* tantalum (Ta) (P4<sub>2</sub>/mnm), interstitial Zn diffusion: r²SCAN (remark: this method missed its lab check) highest saddle-point energy relative to the substitutional solute 3.70 eV